Computed values

compound	symmetry	system	theory	remark	result
the aqueous cleavage of the Si-Ge bond of Si(GeH3)2(OH)-GeH3 (a cluster model of SiGe) by NH2O⁻	-	3 further explicit waters, etchant at 1 mol/L, associative path	LC-ωPBE-D3(BJ)/SMD//B3LYP-D4	this method missed its lab check	ΔG_RC relative to isolated reactants (T = 25 °C) -23.3 kJ mol⁻¹; ΔG_TS1 referenced to the separate reactants (Si–O bond making and H transfer, T = 25 °C) 21.2 kJ mol⁻¹; G(first intermediate, adduct) − G(separated reactants) at 25 °C 3.4 kJ mol⁻¹; relative Gibbs energy ΔG of INT2 (bond cleaved, incoming group bound to the central atom, 25 °C, separated reactants as zero) 2.8 kJ mol⁻¹; ΔG(TS3, H transfer) vs. separated reactants at 25 °C 10.3 kJ mol⁻¹; ΔG_PC relative to isolated reactants (T = 25 °C) -78.2 kJ mol⁻¹
NH₃* → NH₂* + H* on Mo(321) precovered with 7.2 Br/nm²	-	in-plane cell area 1.11 nm²	RPBE//rev-vdW-DF2	-	reaction barrier measured from the adsorbed reactant 1.01 eV; reverse activation barrier from the separately adsorbed products 1.77 eV; change in apparent activation energy relative to the clean surface, both measured from the gas phase 0.63 eV
amorphous In-Ga oxide (In:Ga = 2:1)	-	O atom (bonded to 2 In and 1 Ga; 3.68 Å from the defect) at an O vacancy holding two H (charge +2; as one H on metal and a hydroxyl; the missing O was bonded to 2 In and 2 Ga; nearest metals Ga at 1.8 Å, Ga at 1.9 Å, In at 2.7 Å, In at 3.2 Å and Ga at 3.5 Å)	r²SCAN	such values missed their lab check; a learned potential made the glass; includes a lasting rearrangement of the glass	¹⁷O NMR quadrupolar coupling parameter C_Q 5.38 MHz; quadrupolar asymmetry parameter η_Q 0.17
surface step Al(CH₃)₃(ads) → Al(CH₃)₂(ads) + CH₃(ads) on Al/Ni-terminated NiAl(110) with a preadsorbed CH₃ coverage of 7.5 nm⁻²	-	in-plane cell area 0.94 nm²	r2SCAN+rVV10//rev-vdW-DF2	this method puts whole depositions too far uphill; the layer rearranges into a higher form than its reference, and a lower one may exist; an adsorbed state may be short-lived; the layer rearranges into a lower form than its reference; the layer has a lower arrangement that the search missed	reaction energy at infinite separation of the adsorbed species 0.11 eV
amorphous Ga-Zn mixed oxide with a molar Ga-to-Zn ratio of 5:1	-	Ga atom (bonded to 4 O; 2.89 Å from the defect) at an O vacancy (charge +2; the missing O was bonded to 3 Ga; nearest metals Ga at 2.0 Å, Ga at 2.1 Å, Ga at 2.7 Å, Ga at 2.9 Å and Ga at 3.3 Å)	r²SCAN	not checked against measurements; a learned potential made the glass; includes a lasting rearrangement of the glass; without the cell's charged background, about 0.2 eV higher per unit of positive charge; with the core hole its sign may differ	ΔE_B(Ga 1s, initial state) with respect to the pristine-film Ga average 0.02 eV; initial-state Ga 1s core-level binding energy shift relative to the same atom in the defect-free structure -0.13 eV
otherwise clean InN(11-20)	-	reaction H2(g) + C2H5* → H* + C2H6(g) (exchange with a surface group; the molecule's H atom bonds to the surface group's C atom, and the rest of the molecule stays on the surface) at a surface In atom, a neighbouring N bears H, 1.40 nm² cell	rev-vdW-DF2//r2SCAN+rVV10	not checked against measurements	adsorption energy before reaction (negative if bound) -0.08 eV; energy of the separated products relative to the separated reactants -0.18 eV; E_rxn with the gaseous product still adsorbed, relative to the separated reactants -0.46 eV; E_des (product) 0.28 eV
Sb-doped Zn₂SnO₄ (P₄₁₂₂) with 3.12% of the Zn sites substituted (7.7×10²⁰ cm⁻³)	-	periodically repeated neutral dopants, site with 4 O neighbors and point symmetry 2, r2SCAN lattice constants of the pristine host, no SOC	TASK on r2SCAN geometries	the same calculation in HSE06 missed its lab check; the Fermi level is uncertain	Fermi energy measured from the top of the valence band 3.845 eV; shift of the absorption edge to higher energy 0.944 eV
SiHCl₃ coadsorbed with a pre-existing acetylacetonate adlayer (2.6 acac per nm²) on a Co/Si-terminated CoSi(100) slab	-	1.56 nm² cell, acac: acetylacetonate	rev-vdW-DF2	this method missed its lab check on clean surfaces	adsorption energy ΔE_ads (exothermic negative) -0.53 eV
H-saturated Si(001)-(2×1) surface	-	reaction CH3(g) + H* → CH4(g) (abstraction by a radical) at a surface Ge atom next to Si, in-plane supercell area of 2.36 nm²	r2SCAN+rVV10	-	out-of-plane dipole moment change per cell from the starting surface to the transition state (outward positive) 0.07 e Å; Hirshfeld partial charge of the reacting Ge at the TS 0.05 e; Hirshfeld partial charge of the reacting H at the TS -0.05 e; Hirshfeld partial charge of the reacting C at the TS -0.10 e; shift in the cell's dipole toward the vacuum after the step and purge of any gaseous product, referenced to the pre-step surface -0.01 e Å
(101) surface of α-cristobalite SiO₂ with 4.9 Q³ silanols/nm²	-	band of the O-H stretch of hydrogen-bonded OH bonded to Si (the higher in wavenumber of 2 such; one mode per cell) at the reacting site after the step Sn-O-H* + HfCl4 → Sn-O-HfCl3* + HCl (earlier: SnCl4 binds at O-H and loses Cl as HCl, then H2O replaces the grafted group's Cl with OH, releasing HCl (three times)), in-plane cell area of 1.6 nm²	r2SCAN+rVV10	the product may have lower forms	mean length of the bonds involved in the stretch 0.969 angstrom; k_∥ (Cartesian, interatomic, along the bond) 45.9 eV/Å²; H-bond contact distance between H and O 2.14 angstrom
GaP	No. 216	struck Ga lattice atom, E_PKA = 17.2 eV, one run, T = 0 K, 144 atoms, CN = 4 (P), initial velocity along [-1 -0.72 0.65], 11° off the PKA→bonded neighbor vector, impact parameter b = 0.5 Å to P 2.3 Å ahead	r²SCAN	not checked against measurements	maximum potential energy along the trajectory relative to the perfect crystal 14.85 eV
individual Sn adatom on the TiN(111) slab whose next-layer N sites are saturated with adsorbed NH	-	-	transition-state theory on rev-vdW-DF2 with r2SCAN+rVV10's prefactor	the same calculation in r2SCAN+rVV10 missed its lab check on barriers; an idealized termination	Γ_hop per path in the easiest direction at 25 °C 17000 s⁻¹; Γ_hop per path in the easiest direction at 100 °C 830000 s⁻¹; Γ_hop per path in the easiest direction at 250 °C 6.8e+07 s⁻¹; Γ_hop per path in the easiest direction at 400 °C 7.9e+08 s⁻¹
beta-Ga2O3	C2/m	Pb on Ga's site, octahedral Ga site, charge +1, no free-carrier scattering, 1e20 defects/cm³	HSE06 (partly with r2SCAN force constants) + T-matrix and Boltzmann transport	the same calculation in r2SCAN missed its lab check on dopants that give free carriers; the longest shear waves are probably too slow	average phonon-defect scattering rate at 1 THz due to the mass difference only 0.38 ns⁻¹
HfO₂ (polar orthorhombic Pca2₁) doped with Ca on 6.25% of the cation sublattice and charge-balanced by vacancies on 3.12% of O sites	-	coherent with the (001) plane of the polar phase at 0% biaxial strain, in its own most stable orientation, one SQS supercell (Hf₃₀Ca₂O₆₂)	r2SCAN+rVV10	not checked against measurements	shortest cell edge in the pseudocubic setting 5.023 angstrom; length of the middle pseudocubic axis 5.085 angstrom; maximum pseudocubic lattice parameter 5.241 angstrom
surface step CH₃OH* + F* → CH₃O* + HF* on an Ir(211) slab carrying 12.8 preadsorbed F atoms per nm²	-	in-plane cell area 1.09 nm²	optB88-vdW//rev-vdW-DF2	the same calculation in rev-vdW-DF2 missed its lab check on clean surfaces' barriers; the layer rearranges into a higher form than its reference, and a lower one may exist; the top lies below the separated reactants or products	activation energy relative to the separately adsorbed reactants 0.62 eV
surface-hydroxylated m-HfO₂(001) (7.6 OH_br/nm²)	-	F atom (bonded to Hf of the surface; accepting an H bond from O) of reacted F2 (split into 2 × F (on Hf)), adsorbed at a surface density of 0.95 × 10¹⁴ per cm²	r2SCAN+rVV10	other products may be lower	F–Hf(surf) bond length 1.99 angstrom; H···A contact length of the accepted hydrogen bond (D = O) 1.67 angstrom; height relative to the topmost heavy atom of the surface before adsorption 0.3 angstrom
the gas-phase dissociative electron attachment e⁻ + Sc(tBu)Cl2 → Sc(tBu)Cl + Cl⁻	-	-	CCSD(T)//ωB97X-D3(BJ)	not checked against measurements	thermochemical reaction threshold ΔE(0 K) 1.92 eV
Ge(001)-(2×1):H surface, apart from the reacting sites	-	reaction BCl2* + H* → BCl* + HCl(g) (elimination from an adsorbed fragment; the group's Cl leaves with the other site's H, and its B atom bonds to that site) at neighbouring atoms of two dimers in one row (Ge-BCl2 and Ge-H), A = 2.56 nm² per surface cell	RPBE//r2SCAN+rVV10	not checked against measurements	ΔE to the non-interacting products (reaction energy) 1.84 eV; ΔE_rxn (adsorbed products, before desorption) 1.85 eV; E_des (product) -0.01 eV
a 6-layer stack of WS2 in AbA BcB AbA CaC AbA BcB stacking	-	sites lettered from the bottom, anions in capitals	rev-vdW-DF2	not checked against measurements	vdW gap d_vdW between layers 1 and 2 from the bottom (atomic plane to atomic plane) 3.051 angstrom; vdW gap d_vdW between layers 2 and 3 from the bottom (atomic plane to atomic plane) 3.051 angstrom; vdW gap d_vdW between layers 3 and 4 from the bottom (atomic plane to atomic plane) 3.051 angstrom; vdW gap d_vdW between layers 4 and 5 from the bottom (atomic plane to atomic plane) 3.051 angstrom; vdW gap d_vdW between layers 5 and 6 from the bottom (atomic plane to atomic plane) 3.052 angstrom
monoclinic O₂Zr	No. 14	Ga on the Zr site paired with F on the O site (GaZr–FO), charge +1, spin 1/2, on the O site with 3 Zr at a mean 2.09 Å, about C1 symmetry, nucleus: Ga with 5 O at 1.90 to 2.12 Å, part of the defect, 2.12 Å from the atom with the most spin	HSE	a lower, rearranged state exists; the isotropic part lacks core polarization	principal value of A(⁶⁹Ga) closest to zero -51.2 MHz; ⁶⁹Ga principal hyperfine coupling constant (second largest in magnitude) -52.3 MHz; largest-magnitude principal value of the ⁶⁹Ga hyperfine tensor -54.2 MHz
GaN	-	Fe on the Ga site paired with Al on the Ga site (FeGa–AlGa), charge 0, spin 5/2, about C1 symmetry, nucleus: Ga with 4 N at 1.95 Å, 3.2 Å from the atom with the most spin	r2SCAN on HSE06 geometries	-	⁶⁹Ga nuclear quadrupole coupling eQV_zz/h -2.07 MHz; integrated spin magnetization in the atom's Voronoi volume 0.010 electrons
amorphous indium gallium zinc oxide with an atomic ratio of In:Ga:Zn = 3:2:1	-	In atom (bonded to 5 O; to 6 O without the defect; 2.46 Å from the defect) at an O vacancy holding one H (charge +1; as H on metal; the missing O was bonded to 2 In, 1 Ga and 1 Zn; nearest metals Ga at 1.8 Å, Zn at 2.1 Å, In at 2.2 Å, In at 2.5 Å and In at 3.4 Å)	HSE06 on r2SCAN geometries	such values missed their lab check, which had only other elements; a learned potential made the glass	quadrupole coupling constant C_Q of ¹¹⁵In -235 MHz
amorphous GeSe₂ with one added Rh atom	-	E_F at midgap	PBEsol on r2SCAN geometries	not checked against measurements; a learned potential made the glass; the guest binds to a flaw of the glass in some cells	energetically favoured charge state 1 e
interstitial yttrium impurity in amorphous hydrogenated silicon-rich nitride (SiN:H, 13% H)	-	q = +1, average of the lowest-energy sites of the cells	r²SCAN	the glass is a bond-switching model	net spin magnetization 0.0 μ_B